DFT results

Calculations on Ba5OSe4 (space group I4/mmm) with SevenNet-l3i5 (machine-learned potential) yield an elastic constant C44 of 12.82 GPa, a Poisson's ratio (Hill average) of 0.283, a longitudinal speed of sound in a polycrystal of 3.510 km/s, a transverse speed of sound in a polycrystal of 1.931 km/s and an elastic Debye temperature of 196.7 K.